DFT results

Task: estimate the r²SCAN on HSE06 geometries result for a Li(Zn) center in monoclinic IGZO (InGaZnO4) (space group P2/m) (Ga and Zn ordered in rows, charge +1, spin 1, about C1 symmetry, nucleus: In with 6 O at 2.15 to 2.26 Å, 3.09 Å from the atom with the most spin).
Answer: quadrupolar coupling constant CQ of ¹¹⁵In 193 MHz and ∫(ρ↑ − ρ↓) dV over the atom's Voronoi cell -0.003 electrons

Task: estimate the PBEsol (partly with r²SCAN force constants) + T-matrix and Boltzmann transport result for a Zr(Si) center in zinc-blende Ge0.5Si0.5 (ordered approximant, 1e20 defects/cc, charge state 0, Zr in its relaxed off-site position) (remark: the same calculation in r2SCAN missed its lab check; from a small supercell, whose images affect the defect strongly; the real, disordered material conducts heat much less well).
Answer: lattice thermal conductivity κL at 200 K 45.4 W/mK, lattice thermal conductivity κL at 400 K 26.7 W/mK and lattice thermal conductivity κL at 600 K 20.1 W/mK

Task: estimate the r²SCAN+rVV10 on rescaled rev-vdW-DF2 geometries result for Si in place of one Co atom 3.0 Å below the Co/Si-terminated CoSi(100) surface (remark: the same calculation in rev-vdW-DF2 missed its lab check on pure metals; the slab may have a lower magnetic state; the clean slab may be magnetic; metastable, as a structure with a displaced host atom lies lower).
Answer: E_sub (Si from Si(s), Co to FM Co(s)) 2.04 eV

Q: What does harmonic transition-state theory on r²SCAN+rVV10//rev-vdW-DF2 give for the decomposition of adsorbed SiI3N(C(CH3)(NCH3))(CH3) to adsorbed SiI2N(C(CH3)(NCH3))(CH3) and an adsorbed iodine atom on the silicon-terminated (111) surface of NiSi2 (remark: the same calculation in rev-vdW-DF2 missed its lab check on barriers; a lower, chelated state may have been missed)?
A: The 200 °C forward rate constant, log10(k/s⁻¹) is 11.7, the 300 °C forward rate constant, log10(k/s⁻¹) is 11.8 and the 400 °C forward rate constant, log10(k/s⁻¹) is 11.9.

Q: What does PBEsol on rescaled r²SCAN geometries give for a free-standing 0.74 nm thick (111) film of NiAl (space group Pm-3m) (9 atomic layers, both faces Al-terminated, with 7.1 H atoms/nm² adsorbed in an ordered layer on the top face, 300 K, current along [10-1]) (remark: not checked against measurements)?
A: The width-normalized ballistic conductance at ΔEF = -0.2 eV is 7.60 G₀/nm, the width-normalized ballistic conductance at ΔEF = -0.1 eV is 6.79 G₀/nm, the width-normalized ballistic conductance at ΔEF = +0.1 eV is 7.25 G₀/nm and the width-normalized ballistic conductance at ΔEF = +0.2 eV is 7.38 G₀/nm.

Task: estimate the BEEF-vdW + harmonic transition-state theory on rescaled rev-vdW-DF2 geometries and vibrations result for outward diffusion of H at the Si-terminated MnP-type RhSi(011) surface (axes b < a < c, 1.3 H atoms/nm², from its most stable site up to 2.15 Å deep to that on the surface, no tunneling) (remark: not checked against measurements).
Answer: log₁₀[k(200 °C)/s⁻¹] 10.7, log₁₀[k(300 °C)/s⁻¹] 11.1 and log₁₀[k(400 °C)/s⁻¹] 11.4

Q: What does LAK on r²SCAN geometries give for an O atom (bonded to 2 In, 1 Ga and 1 Zn at 1.82 to 2.34 Å) in amorphous mixed oxide of indium, gallium and zinc in the atomic proportions 1:4:1 (no defects, quench #1) (remark: such values missed their lab check; a learned potential made the glass)?
A: The NQCC C_Q for ¹⁷O is -3.67 MHz.

Q: What does r²SCAN on r²SCAN+rVV10 geometries give for a surface Rh atom (bonded to H and 9 Rh; level with the adsorbate-free surface's top heavy atom; one of 6 alike) beside reacted SiH3Cl (split into ClSi (on Rh) and 3 × H (on Rh)) on uncovered (111) face of rhodium (surface coverage 1.01 nm⁻²) (remark: other products may be lower)?
A: The Q_Bader of Rh (ground state) is 0.00 e and the QTAIM charge of Rh in the presence of the core hole, including the hole's charge is -0.12 e.